Calculated properties

When an ordered monolayer of the silanetriol C18H40O3Si (O-H* + R-Si(OH)3 → O-Si(OH)2R* + H2O, R = octadecyl) on hydroxylated α-Al2O3(0001) slab with 15.3 bridging OH per nm² of surface (coverage 3.41 molecules nm⁻², 2 per surface cell) is calculated with rev-vdW-DF2 (remark: this kind of calculation missed its lab check; such changes were mostly too negative; the silanes aren't cross-linked), the change in work function on coating (the step in the vacuum level, with no band bending) is 1.00 eV. We ran RPBE//r2SCAN+rVV10 on the etch step (*O)2SiF2 + HCl(g) → (*O)SiClF2 + *OH (HCl breaking the Si-O back bond; once the site has reacted with 1 HF) on SiO2(101) (α-cristobalite, 4.9 F/nm²) (1.63 nm² surface cell) (remark: not checked against measurements) and found that its adsorption energy before reaction (negative if bound) is 0.11 eV, its reaction energy (from the separated reactants to the product) is 0.78 eV and its reaction energy (from the separated reactants to the product, at the best site found) is 0.19 eV. When WF6 adsorbed on hydroxylated monoclinic ZrO2(-111), with 4.5 bridging OH per nm² (coverage 0.75 per nm², intact) is calculated with r2SCAN+rVV10 (remark: a bond of the surface opens), the net Bader charge on the adsorbate is -0.54 e and the vacuum level shift on adsorption is 0.91 eV. We ran hybrid DFT (HSE06) on Hf on Al's site next to O on N's site in wurtzite AlN [P63mc] (in its lowest form at each charge) (remark: not checked against measurements) and found that its transition level above valence band (+1/0) is 4.19 eV, its pressure coefficient of the transition level's height above the valence band (+1/0) is 22 meV/GPa and its pressure coefficient of the transition level's depth below the conduction band (+1/0) is 21 meV/GPa. We ran r2SCAN+rVV10//rev-vdW-DF2 on the surface reaction Mo(CH2CHCHCH2)* + O* = Mo* + CH2CHCH(CH2)O* on the (110) facet of Mo (remark: the same calculation in rev-vdW-DF2 missed its lab check; the path may rise further; a much lower path may exist; only an estimate, as no saddle converged) and found that its activation barrier from the separately adsorbed reactants is 3.11 eV. When the gas-phase dissociative ionization e⁻ + InMe2(GeH3) → InMe(GeH3) + CH3⁺ + 2 e⁻ is calculated with r2SCAN-D4//ωB97X-D3(BJ) (remark: not checked against measurements), the thermochemical threshold energy at 0 K is 12.54 eV. We ran ωB97M-V//ωB97X-D3(BJ) on the reaction TiFCl3⁺(g) → TiCl3(g) + F⁺(g) (remark: not checked against measurements) and found that its dissociation energy at 0 K is 11.24 eV. When wurtzite-structure ZnO with 12.5% cation-site occupancy by indium and 6.25% charge-compensating metal-site vacancies (unstressed, disorder represented by a single Zn39In6O48 quasirandom cell) is calculated with DFT-PBEsol (remark: not checked against measurements; the gap is narrow, which makes responses unsure), the static permittivity perpendicular to c (at fixed strain) is 10.55 and the static permittivity along c (at fixed strain) is 12.52. We ran r2SCAN with HSE06 band edges + a hydrogenic model with r2SCAN's band mass on a Hf-for-In substitution in bixbyite In2O3 [Ia-3] (substitutional on Wyckoff letter d (multiplicity 24), surrounded by 6 oxygen atoms averaging 2.19 Å away) (remark: spin-orbit coupling matters here, and is left out; less sure for a partly filled d or f shell; the host's gap may be too narrow; this method missed its lab check) and found that its transition level above valence band (+1/0) is 2.58 eV and its transition level below conduction band (+1/0) is 0.03 eV. We ran HSE06 on r2SCAN geometries on a Zn atom (bonded to 5 O; 3.82 Å from the defect) at an O vacancy holding two H (charge 0; as two H on metals; the missing O was bonded to 2 In and 1 Ga; nearest metals Ga at 1.8 Å, In at 2.1 Å, Zn at 3.0 Å, In at 3.2 Å and Zn at 3.4 Å) in In-Ga-Zn oxide (amorphous, 5:1:6 metal atomic ratio) (remark: such values missed their lab check; a learned potential made the glass; includes a lasting rearrangement of the glass; the sign means little, as η is near 1) and found that its quadrupole coupling C_Q of ⁶⁷Zn is -11.4 MHz. We ran ωB97X-D3(BJ) on gaseous Al(Me-amd)(CH3)2 (Me-amd: N,N'-dimethylacetamidinate) and found that its dipole moment is 4.05 D. When F on O's site next to interstitial H in monoclinic HfO2 [P21/c] (charge +1, spin 1/2, on the O site with 3 Hf at a mean 2.08 Å, about C1 symmetry, nucleus: Hf with 7 O at 2.05 to 2.24 Å, 3.34 Å from the atom with the most spin) is calculated with PBEsol on HSE06 geometries (remark: this charge is never the stable one), the net spin on the atom (in its Voronoi cell) is 0.038 electrons. We ran r2SCAN+rVV10 on the reaction P-O + NH3 → P-NH2 + H-O of one molecule with one P-O bond in borophosphosilicate glass (BPSG) with 3 B and 2 P atoms per 14 Si atoms (Si28B6P4O75 cell) (at one 1.58 Å bond picked as typical, with the attacked P bonded to 4 O, and the leaving O to 1 B and 1 P at an angle of 140° to the bond, in the product) (remark: the glass is a bond-switching model; other bonds change too) and found that its distance from the attacked P to the leaving O is 3.37 Å, its distance from the attacked P to the molecule's N is 1.59 Å, its distance from the molecule's N to the transferred H is 3.53 Å and its distance from the leaving O to the transferred H is 0.99 Å. We ran optB88-vdW//rev-vdW-DF2 on surface-bound SiClF2 on silicon-terminated CoSi2(111) (remark: the same calculation in rev-vdW-DF2 missed its lab check) and found that its formation energy (against HF(g), SiH4(g), HCl(g) and H2(g)) is -4.41 eV. We ran PBE0-D3(BJ)//ωB97X-D3(BJ) on the gas-phase reaction CH3C(O)OH + cyclo[OSiH2OSiH2OSiH2] → CH3C(O)OSiH2OSiH2OSiH2OH (second reactant: a molecular model of a siloxane ring of three Si; surface modeled: silica) (remark: not checked against measurements) and found that its reaction enthalpy at 298 K is -24.1 kJ/mol. When an O atom (bonded to 2 Ga; 3.35 Å from the defect) at an O vacancy holding one H (charge +1; as H on metal; the missing O was bonded to 3 Ga and 1 Zn; nearest metals Ga at 2.1 Å, Zn at 2.2 Å, Ga at 2.4 Å, Ga at 2.5 Å and Ga at 3.1 Å) in reduced-density amorphous InGaZnO4 (ρ = 5.53 g cm⁻³) is calculated with DFT (r2SCAN) (remark: not checked against measurements; a learned potential made the glass; the structure isn't a minimum in HSE06; without the cell's charged background, about 0.2 eV higher per unit of positive charge; with the core hole its sign may differ), the initial-state O 1s binding-energy shift (relative to its element's mean in the defect-free film) is -0.58 eV and the initial-state O 1s binding-energy shift (relative to the same atom without the defect) is 0.15 eV. When Ti on Si's site next to a vacancy of N in β-Si3N4 [P63/m] (charge -3, spin 1, on the N site with 3 Si at a mean 1.74 Å, about Cs symmetry, nucleus: Si with 4 N at 1.66 to 1.76 Å, 3.3 Å from the atom with the most spin) is calculated with DD-PBE0 on HSE06 geometries (remark: the ground state is unsure), the net spin on the atom (in its Voronoi cell) is 0.005 electrons. When wurtzite AlN with 8.33% Lu on the cation sublattice (no applied stress, one SQS realization with cell contents Al44Lu4N48, uniformly poled (one domain)) is calculated with hybrid DFT (HSE06) (remark: not checked against measurements), the elastic constant C11 is 366 GPa, the elastic constant C12 is 142 GPa, the elastic constant C13 is 118 GPa, the elastic constant C33 is 326 GPa and the elastic constant C44 is 113 GPa. When the insertion channel of the gas-phase SiH2 + SiHCl3 reaction leading to SiH3SiCl3 is calculated with transition-state theory with Eckart tunneling on ωB97M-V//ωB97X-D3(BJ) (remark: this method missed its lab check on rates; part of the path wasn't followed, so the barrier may be higher; overstated, as the saddle lies below the reactants; may be far slower at low pressure), the log10 of the rate constant in cm³ molecule⁻¹ s⁻¹ (100 °C, high-pressure limit) is -11.2, the log10 of the rate constant in cm³ molecule⁻¹ s⁻¹ (200 °C, high-pressure limit) is -11.6, the log10 of the rate constant in cm³ molecule⁻¹ s⁻¹ (300 °C, high-pressure limit) is -11.8 and the log10 of the rate constant in cm³ molecule⁻¹ s⁻¹ (400 °C, high-pressure limit) is -12.0. We ran B2GP-PLYP-D3(BJ)//ωB97X-D3(BJ) on the gas-phase ion-pair formation e⁻ + GeF4(NCMe) → GeF4⁻ + MeCN⁺ + e⁻ (NCMe: acetonitrile) (remark: not checked against measurements) and found that its thermochemical threshold energy at 0 K is 11.01 eV. We ran ωB97M-V//PBE0-D3(BJ) on the gas-phase reaction Ru(Me-amd)2 → Ru(Me-amd) + Me-amd (Me-amd: N,N'-dimethylacetamidinato) (remark: not checked against measurements; a ground state's spin is unsure) and found that its bond dissociation enthalpy at 298 K is 428.2 kJ/mol, its Gibbs energy of reaction at 298 K and 1 bar is 367 kJ/mol, its Gibbs energy of reaction at 500 K and 1 bar is 324 kJ/mol and its Gibbs energy of reaction at 700 K and 1 bar is 280 kJ/mol. When the gas-phase ion-pair formation e⁻ + RhCp(CO)(SMe2) → RhCp(CO)⁻ + Me2S⁺ + e⁻ is calculated with ωB97M-V//ωB97X-D3(BJ) (remark: not checked against measurements), the thermochemical threshold energy at 0 K is 8.78 eV. When the transfer of (CH3)3CNH from adsorbed Ta((CH3)3CNH)(NH2) onto the N-terminated ε-TaN(10-11) surface to leave adsorbed Ta(NH2) is calculated with optB88-vdW//rev-vdW-DF2 (remark: this method puts whole depositions too far uphill), the reaction energy (each species adsorbed separately) is 0.06 eV. We ran r2SCAN+rVV10 on the etch step H2O2(g) → H2O (near the surface, with no covalent bond to it) + O (on the site's own Si and its neighbour Si), with the surface's Si-Si (the named bond) parted (the first reaction of H2O2 near the Si-Si chain bond of (*Si)(*SiH)SiF2; once the site has reacted with 1 HF) on Si(110) with a single hydrogen atom chemisorbed on each first-layer silicon atom (1.25 nm² surface cell) (remark: this method missed its lab check on barriers; another bond may react more easily) and found that its activation barrier (from the adsorbed state) is 0.27 eV, its transition-state energy (relative to the separated reactants) is -0.08 eV and its reverse barrier is 5.54 eV.